DFT results

DyPSe3S (space group P-1), Dy_i center by HSE06 (remark: 4f levels left out) -> transition level above valence band (+3/+1) 0.70 eV, transition level below conduction band (+3/+1) 1.43 eV
LiBeP (space group P4/nmm), Be_Li center by r2SCAN with HSE06 band edges -> transition level above valence band (+1/0) 1.60 eV, transition level below conduction band (+1/0) 0.17 eV
Ba2YGaTe5 (space group Cmc21), V_Ba center, site 4a at 0 0.13 0.36 by HSE06 (remark: further charges may be stable) -> transition level above valence band (+2/0) 0.33 eV, transition level below conduction band (+2/0) 0.75 eV, transition level above valence band (0/-2) 0.56 eV, transition level below conduction band (0/-2) 0.52 eV
lanthanum disilicate (La2Si2O7) (space group P1), C_O center, site 1a at 0.56 0.63 0.11 by r2SCAN with HSE06 band edges -> transition level above valence band (+4/+2) 1.24 eV, transition level below conduction band (+4/+2) 4.92 eV, transition level above valence band (+2/+1) 2.65 eV, transition level below conduction band (+2/+1) 3.51 eV, transition level above valence band (-1/-2) 3.85 eV, transition level below conduction band (-1/-2) 2.31 eV
AlVO4 (space group P-1), V on Al's site, site 2i at 0.25 0.8 0.09 by HSE06 -> transition level above valence band (+2/+1) 0.95 eV, transition level below conduction band (+2/+1) 3.76 eV, transition level above valence band (+1/0) 2.28 eV, transition level below conduction band (+1/0) 2.43 eV, transition level above valence band (0/-1) 3.89 eV, transition level below conduction band (0/-1) 0.83 eV
monoclinic ZrO2 (space group P21/c), Sc on Zr's site by PBE0 (remark: the host may rearrange around Sc_Zr(+1)) -> transition level above valence band (+1/0) 0.73 eV
YAgMgF6 (space group P42nm), H_i center by HSE06 -> transition level above valence band (+1/-1) 2.97 eV, transition level below conduction band (+1/-1) 1.96 eV
ZnBeGe2N4 (space group I-4), C_N center by r2SCAN with HSE06 band edges (remark: further charges may be stable) -> transition level above valence band (0/-1) 1.60 eV, transition level below conduction band (0/-1) 2.22 eV
YBi(PO4)2 (space group I-4m2), Bi_i center by HSE06 (remark: further charges may be stable) -> transition level above valence band (+3/+2) 2.94 eV, transition level below conduction band (+3/+2) 3.30 eV, transition level above valence band (+2/+1) 3.16 eV, transition level below conduction band (+2/+1) 3.08 eV, transition level above valence band (+1/0) 3.98 eV, transition level below conduction band (+1/0) 2.26 eV
SrGa2O4 (space group P21), La on Sr's site, site 2a at 0.2 0 0.04 by r2SCAN with HSE06 band edges -> transition level above valence band (+1/0) 4.75 eV, transition level below conduction band (+1/0) 0.06 eV, transition level above valence band (0/-1) 4.80 eV, transition level below conduction band (0/-1) 0.01 eV
MgHf2O5 (space group Cmcm), interstitial O by HSE06 -> transition level above valence band (+2/+1) 0.72 eV, transition level below conduction band (+2/+1) 5.73 eV, transition level above valence band (+1/0) 0.77 eV, transition level below conduction band (+1/0) 5.69 eV, transition level above valence band (0/-1) 3.32 eV, transition level below conduction band (0/-1) 3.13 eV
hafnon (hafnium silicate), Ti_Hf-V_O associate by HSE06 -> transition level above valence band (+2/+1) 2.95 eV, transition level below conduction band (+2/+1) 4.29 eV, transition level above valence band (+1/0) 3.77 eV, transition level below conduction band (+1/0) 3.47 eV, transition level above valence band (0/-1) 3.92 eV, transition level below conduction band (0/-1) 3.32 eV